DFT results

* zircon-type yttrium orthovanadate: DSH theoretical maximum bandgap in the neighbourhood of the Fermi energy 6.068 eV, theoretical highest occupied to lowest unoccupied eigenvalue gap 6.068 eV [experimental value: band gap 3.8 eV]
* monoclinic ScHf2Co4Si4 (space group No. 12), neutral scandium-on-hafnium antisite defect, cell size N_atoms = 33: HSE12s density of electronic states g(E) within roughly 0.4 eV on either side of the Fermi level 0.327 states/eV per atom
* orthorhombic barium titanate (BaTiO3) (space group No. 20), nickel-on-titanium substitution (site 1 of 2), sublattice concentration 1/6: PBEsol+DMFT maximum long-time d-shell magnetic moment in the paramagnetic phase 0.000 μ_B, largest instantaneous d-shell magnetic moment 1.200 μ_B
* α-silver aluminate: BEEF-vdW median of the optical transition energies 4.770 eV
* CoPt, (001)-cut slab, ca. 7 Å thick, outermost platinum exchanged for nickel: optPBE-vdW net magnetic moment μ 1.2 Bohr magnetons per atom
* orthorhombic V2MoFe (space group No. 51): PBEsol+SOC density of electronic states g(E) within roughly 0.4 eV on either side of the Fermi level 0.933 states/eV per atom, largest local magnetic moment (spin contribution) 0.929 μ_B, largest absolute orbital contribution to an atom's magnetic moment 0.024 μ_B
* orthorhombic mercury sulfide (HgS) (space group No. 59), (100) surface plane, 4.2 Å slab: DFT-PBEsol electron affinity (EA) 4.3 eV
* rhombohedral SbAt3 (space group No. 148): rVV10 (remark: without LO-TO splitting) ω_max(Γ) 136 cm⁻¹
* monoclinic HBiSe2O6 (space group No. 9): rVV10 theoretical smallest direct gap 3.418 eV
* monoclinic BaLiCdGa2 (space group No. 5): hybrid DFT (HSE06) theoretical band gap 0.0 eV
* Lu2Ir2O7 (space group Fd-3m), neutral Lu-on-Ir antisite, 44-atom cell: r2SCAN+rVV10 density of electronic states g(E) within roughly 0.4 eV on either side of the Fermi level 0.414 states/eV per atom
* Sr3In8Sn3 (space group C2/m): SOGGA density of electronic states g(E) within roughly 0.4 eV on either side of the Fermi level 0.400 states/eV per atom
* orthorhombic Pt5Cu2Ga (100) surface (space group No. 55), 5.4 Å slab: hybrid DFT (HSE06) (remark: doubtful: it includes the strain energy of another functional's geometry) surface energy per unit area 1.9 J m⁻²
* tetragonal Y5Cu4Ga (space group No. 123): DFT-PBEsol density of electronic states g(E) within roughly 0.2 eV on either side of the Fermi level 0.609 states/eV per atom, G_VRH 37.86 GPa, modulus of elasticity (Hill average) 97.54 GPa, second-order elastic constant C11 119.4 GPa, second-order elastic constant C12 54.63 GPa, second-order elastic constant C13 56.32 GPa
* rhombohedral NbV3Te8 (space group No. 166), two-dimensional crystal, 2 ML: BEEF-vdW net magnetic moment μ 0.3 Bohr magnetons per atom
* SnGe5 (space group P21/m), (001) surface, 10.1 Å film, hydrogen-capped: DFT-PBEsol work function Φ 4.4 eV